Computed values

compound	system	method	remark	energy of the 0/-1 transition level relative to the valence-band edge of In0.5Ga0.5As [eV]
an As dangling bond (backed by one As, one Ga and one In) with added F near the interface of Al2O3 on As-terminated In0.5Ga0.5As(001)	1.3 Å into the In0.5Ga0.5As from interface 2, the lower As-terminated (001) face of In0.5Ga0.5As against Al2O3	HISS	one site in one model; one charge is only metastable; a lower structure may be missing; the passivant doesn't stay bonded at the defect; the defect moves or rebonds away from this site; a nearby site is lower; a lower state of another sort isn't counted; the same calculation in HSE06 missed its lab check	-0.17